- InHg<sub>2</sub>CuS<sub>4</sub> (space group Pmn2<sub>1</sub>), copper-site nickel, 1 out of 4: DFT-r2SCAN a 8.042 Å, b 7.016 Å, lattice constant c 6.668 Å, ⟨d⟩ from the doped site to its 4 NNs 2.270 Å, relative change in volume per atom -0.077 %
- HfTiTa2Ge2 (space group I4mm), (100) surface, 3.8 Å film: r²SCAN+SOC electronic density of states near the Fermi level (within about 0.2 eV) 1.218 states/eV per atom
- (010) Nb<sub>3</sub>AsP<sub>2</sub> surface (space group Fdd2), t<sub>film</sub> = 14.3 Å: BEEF-vdW valence band maximum below the vacuum level 4.22 eV
- Zn<sub>2</sub>PdNi<sub>3</sub>La<sub>4</sub> (space group Cm): DFT-PBEsol electronic density of states near the Fermi level (within about 0.4 eV) 0.788 states/eV per atom, Voigt–Reuss–Hill shear modulus 22.53 GPa, VRH Young's modulus 61.88 GPa, maximum phonon frequency at Γ (simulation cell) 193.2 cm⁻¹, ΔH<sub>mix</sub> relative to La<sub>2</sub>Ni<sub>2</sub>Zn (Immm) and La<sub>2</sub>Pd<sub>2</sub>Zn (Immm) 3.927 meV per atom, ν<sub>H</sub> 0.374
- ZnCaBa (space group P4/mmm): N12 electronic density of states near the Fermi level (within about 0.4 eV) 0.931 states/eV per atom
- (110) InPd<sub>2</sub>Hf surface (space group P4/mmm), t<sub>film</sub> = 9.5 Å: DFT-HSE06 calculated VBM–CBM gap 0.00 eV [experiment: bulk InPd2Hf (Heusler, Fm-3m): band gap = 0 eV (a metal, no gap)]
- (10-10) CrV<sub>2</sub>B<sub>6</sub> surface (space group P6/mmm), t<sub>film</sub> = 8.9 Å: DFT-r2SCAN (remark: doubtful) WF 5.30 eV
- SnLi<sub>2</sub>S<sub>3</sub> (space group Cc): DFT-r2SCAN reciprocal of the direction-averaged inverse hole effective mass 0.824 mₑ
- (100) Ga<sub>2</sub>Mg<sub>4</sub>Sr surface (space group Cmmm), t<sub>film</sub> = 4.5 Å: DFT-r2SCAN average nearest-neighbor distance ⟨d<sub>NN</sub>⟩ 2.711 Å, vertical distance between the film's topmost and bottommost nuclei 3.003 Å, closest atom–atom distance 2.496 Å
- InYI<sub>6</sub>, neutral missing iodine atom in a sheet, calculated in a cell of 32 atoms: r²SCAN+D3(BJ) EA 4.75 eV
- GdOs2Si2 (space group I4/mmm), (100) surface, 4.1 Å film: DFT-PBEsol calculated VBM–CBM gap 0.00 eV
- Ti3Ir2CuGaAl2 (space group Amm2), neutral Ga-on-Ir antisite, 27-atom cell: WC electronic density of states near the Fermi level (within about 0.4 eV) 0.578 states/eV per atom